First-principles data

CdSnO2 (P4mm), on the lattice of MgSnO2; HSE06@PBE; calculated minimum direct band gap: 1.564 eV
SrAl2ZrO6 (P4/mmm); WC; calculated minimum direct band gap: 2.326 eV
H4SnN2F2 (C2/m, monoclinic), shear strain of +2.25% between the [001] and [010] directions; GW (G0W0 from PBE); calculated minimum direct band gap: 5.629 eV
Rb2HfF6 (rubidium hexafluorohafnate) (P-3m1, trigonal); HSE03; calculated minimum direct band gap: 8.950 eV
SiPH6F, atomically thin sheet; PBE0@PBE; calculated minimum direct band gap: 7.430 eV
2H-silicon carbide, +2% biaxial strain in (11-20), no Poisson relaxation; HSE06@PBE; calculated minimum direct band gap: 5.003 eV [measured: unstrained SiC (cubic, F-43m): smallest direct gap = 6.0 eV (300 K)]
Sr4CuCoN4 (C2/m), -0.5% biaxial strain in the (001) plane; r²SCAN (remark: doubtful: the gap is so narrow that the bands may be crossed or inverted); calculated minimum direct band gap: 0.201 eV
CO2 (carbon dioxide) (C222_1, orthorhombic); LDA; calculated minimum direct band gap: 6.848 eV
SnGeSi2O8 (Cmm2), +1.6% biaxial strain in the (100) plane; HSE06@PBE; calculated minimum direct band gap: 3.990 eV
Ba2LaTaO6 (Amm2, orthorhombic); PBE; calculated minimum direct band gap: 2.733 eV
ScAlO3 (scandium aluminate) (R3m, rhombohedral), uniaxial strain ε = -1% along [11-20]; PBEsol; calculated minimum direct band gap: 4.386 eV
W2MoSi6 (C222, orthorhombic), biaxial ε_∥ = +1%, (001) plane; PBE0; calculated minimum direct band gap: 1.585 eV
HfSSe (P-3m1, trigonal); HSE06; calculated minimum direct band gap: 1.831 eV
ordered Hg0.375Zn0.625S (P3m1, trigonal); HSE06@PBE; calculated minimum direct band gap: 1.420 eV
zincblende cadmium telluride (F-43m, cubic); GW (G0W0 from PBE); calculated minimum direct band gap: 1.200 eV [measured: band gap = 1.45 eV (bulk)]
In2GaAlS6 (P-6m2); HSE06@PBE; calculated minimum direct band gap: 1.021 eV
MgCd2ZnO4 (P3m1), -1.2% biaxial strain in the (10-10) plane; HSE06; calculated minimum direct band gap: 1.492 eV
InGa2P3 (I-4m2); PBE; calculated minimum direct band gap: 1.226 eV
TaSbO5 (Pm, monoclinic), -4.5% biaxial strain in (001), no Poisson relaxation; HSE06@PBE; calculated minimum direct band gap: 4.272 eV
ordered Ga0.5Al1.5S3 (R3, rhombohedral), biaxial ε_∥ = +1.6%, (0001) plane; GW (G0W0 from PBE); calculated minimum direct band gap: 3.019 eV
K4ZnBiAs (R3m, rhombohedral), biaxial ε_∥ = -1%, (10-10) plane; HSE06@PBE; calculated minimum direct band gap: 1.020 eV
ordered Ga0.75Al0.25As (Pmm2, orthorhombic), biaxial ε_∥ = -2%, (100) plane; HSE06@PBE; calculated minimum direct band gap: 1.623 eV [measured: Ga0.75Al0.25As (alloy, F-43m): band gap = 1.81 eV (film, 300 K, direct, reflectivity)]
TiWO5 (I4mm), on the lattice of SnWO5; PW91; calculated minimum direct band gap: 0.601 eV
rocksalt magnesium sulfide; HSE06@PBE; calculated minimum direct band gap: 4.966 eV